polar orthorhombic (Pca2_1) HfO2, Y on 3.12% of cation sites, Sc on 3.12% of cation sites, compensating O vacancies on 1.56% of O sites, no applied stress, one quasirandom Hf30YScO63 supercell, lowest-energy route found for polarity inversion of 32 f.u., path unconstrained by PBEsol (remark: not checked against measurements) → switching barrier 50.5 meV per formula unit
amorphous In-Ga-Zn oxide (In:Ga:Zn = 3:1:2), Zn atom (bonded to 3 O; to 4 O without the defect; 1.84 Å from the defect) at an O vacancy (charge 0; the missing O was bonded to 1 In, 1 Ga and 2 Zn; nearest metals In at 1.4 Å, Zn at 1.8 Å, Zn at 2.6 Å, Ga at 3.0 Å and Ga at 3.6 Å) by HSE06 on r²SCAN geometries (remark: such values missed their lab check; a learned potential made the glass) → quadrupole coupling C_Q of ⁶⁷Zn 10.5 MHz
GaF3(01-12) at its fivefold site, reaction Ga* + 3 F* + 2 pyridine(g) → Ga vacancy + GaF3(py)2(g) (py = pyridine) at a top Ga atom (originally bonded to 5 F), 2.01 nm² cell by HSE06-D3(BJ)//r²SCAN+rVV10 (remark: not checked against measurements) → overall reaction energy per atom removed 1.65 eV
slab model of the monoclinic ZrO2 (010) surface (P21/c, free-standing, 6 cation layers), double-sided NH3 adsorption, 2 per side per 27 Å² cell by r²SCAN on r²SCAN+rVV10 geometries (remark: not checked against measurements; sensitive to the arrangement of H) → magnitude of the difference between its faces' vacuum levels 0.01 eV
Si(100)-(2×1):H with H–Si–Si–H dimers, surface Si atom (bonded to 3 Si, and to Mg of the adsorbate; 0.1 Å above the adsorbate-free surface's top heavy atom) beside the adsorbed product of the step Si-H* + MgCp2 → Si-Mg(C5H5)* + CpH, adsorbate coverage of 0.85 per nm² by r²SCAN+rVV10 (remark: the product may have lower forms) → shortest bond length Si-Si 2.36 Å, longest bond length Si-Si 2.42 Å, bond length Si-Mg (to the adsorbate) 2.55 Å
an isolated pair of neutral Si and Te atoms, lowest electronic state found, relative to the separate atoms by scalar-relativistic LDA (remark: not checked against measurements) → interaction energy (0.25 Å apart) 7740.3 eV, interaction energy (0.3 Å apart) 5159.6 eV, interaction energy (0.35 Å apart) 3570.1 eV, interaction energy (0.4 Å apart) 2513.5 eV, interaction energy (0.45 Å apart) 1817.8 eV, interaction energy (0.5 Å apart) 1349.5 eV
fourth transition state in the aqueous oxidation of the Ga-P bond of Ga(OH)2(H2O)-PH2 (a cluster model of GaP) by Br2, 3 further explicit waters, etchant at 1 mol/L, multistep oxidation; at this point: Ga-P breaks by ωB97M-V/SMD//B3LYP-D4 → Ga-P Wiberg bond order (bond to the leaving group) 0.31, intrinsic atomic orbital charge on the central Ga 1.10 e, intrinsic atomic orbital charge on the leaving P 0.33 e
substitutional N at the Mo site 2.4 Å below the Si-terminated (10-11) surface of hexagonal MoSi2, relaxed N position: off-site by RPBE on rescaled rev-vdW-DF2 geometries (remark: the same calculation in rev-vdW-DF2 missed its lab check on pure metals; metastable, as the impurity lies lower away from the site) → substitution energy (N taken from gaseous NH3 minus 3/2 H2, Mo returned to solid Mo) 3.53 eV, segregation energy (from the like site 4.6 Å deep, negative if this site is favored) -1.27 eV
wurtzite ZnO co-doped with Li (16.7% of cation sites) and Sc (16.7% of cation sites), no applied stress, one SQS realization with cell contents Zn32Li8Sc8O48 by PBEsol (remark: the same calculation in r2SCAN+rVV10 missed its lab check) → optical permittivity perpendicular to c 4.34, optical permittivity along c 4.44
SiH3(NiPr2) on NH-terminated TiN(111), with 1 ML NH in the next-layer N sites, intact molecule, surface coverage 1.08 nm^-2 by vdW-DF2 (remark: not checked against measurements; an idealized termination) → adsorption energy (negative if bound) -0.57 eV
polar orthorhombic ZrO2 (space group 29) with cation-site Al at 6.25% and compensating O vacancies on 1.56% of the O sublattice, film orientation (111), +2% biaxial strain, single quasi-random Zr30Al2O63 supercell, lowest unconstrained path located for switching 32 formula units by r2SCAN (remark: not checked against measurements; the polar phase is strongly distorted) → switching barrier 64.6 meV per formula unit
I_Sc defect 4.9 Å beneath the Al/Sc-terminated (111) surface of Al3Sc by RPBE on rescaled rev-vdW-DF2 geometries (remark: the same calculation in rev-vdW-DF2 missed its lab check on pure metals) → substitution energy (I taken from gaseous HI minus ½ H2, Sc returned to solid Sc) 5.55 eV